Computed values

Compound	Space group	Method	Volume [Å³ per atom]
Li3BiO4	I-43m	r2SCAN meta-GGA	10.2
Ag4GeSb3	Pm-3m	PET-OMat-S (machine-learned potential)	23.4